Calculated properties

With scalar-relativistic MP2, we obtain for a neutral Re atom interacting with a neutral Tl atom in vacuum (lowest-energy electronic solution found, vs. two non-interacting atoms) (remark: not checked against measurements; lacks spin-orbit coupling, which matters here) an interaction potential at an internuclear distance of 2 Å of 5.109 eV and an interaction potential at an internuclear distance of 2.4 Å of 0.444 eV. With scalar-relativistic LDA, we obtain for a neutral Lu atom interacting with a neutral Hg atom in vacuum (lowest-energy electronic solution found, vs. two non-interacting atoms) (remark: not checked against measurements) an interaction potential at an internuclear distance of 0.45 Å of 7516.6 eV, an interaction potential at an internuclear distance of 0.5 Å of 5288.7 eV, an interaction potential at an internuclear distance of 0.6 Å of 2680.0 eV, an interaction potential at an internuclear distance of 0.7 Å of 1468.0 eV, an interaction potential at an internuclear distance of 0.8 Å of 840.9 eV and an interaction potential at an internuclear distance of 0.9 Å of 497.7 eV. Calculations on a neutral Hf atom interacting with a neutral Hg atom in vacuum (lowest-energy electronic solution found, vs. two non-interacting atoms) with scalar-relativistic r2SCAN (remark: not checked against measurements; lacks spin-orbit coupling, which matters here) yield an interaction potential at an internuclear distance of 1.1 Å of 197.6 eV, an interaction potential at an internuclear distance of 1.2 Å of 126.9 eV, an interaction potential at an internuclear distance of 1.3 Å of 82.80 eV, an interaction potential at an internuclear distance of 1.4 Å of 54.68 eV, an interaction potential at an internuclear distance of 1.5 Å of 36.47 eV and an interaction potential at an internuclear distance of 1.6 Å of 24.47 eV. Calculations on a neutral Os atom interacting with a neutral Hg atom in vacuum (lowest-energy electronic solution found, vs. two non-interacting atoms) with scalar-relativistic PBE0 (remark: not checked against measurements; lacks spin-orbit coupling, which matters here) yield an interaction potential at an internuclear distance of 2 Å of 4.605 eV, an interaction potential at an internuclear distance of 2.2 Å of 1.491 eV, an interaction potential at an internuclear distance of 2.4 Å of 0.246 eV and an interaction potential at an internuclear distance of 2.6 Å of -0.155 eV. With scalar-relativistic Hartree-Fock, we obtain for a neutral Lu atom interacting with a neutral Ta atom in vacuum (lowest-energy electronic solution found, vs. two non-interacting atoms) (remark: not checked against measurements; lacks spin-orbit coupling, which matters here) an interaction potential at an internuclear distance of 1.1 Å of 159.8 eV, an interaction potential at an internuclear distance of 1.2 Å of 101.2 eV, an interaction potential at an internuclear distance of 1.3 Å of 65.69 eV, an interaction potential at an internuclear distance of 1.4 Å of 42.84 eV, an interaction potential at an internuclear distance of 1.5 Å of 27.89 eV and an interaction potential at an internuclear distance of 1.6 Å of 18.31 eV.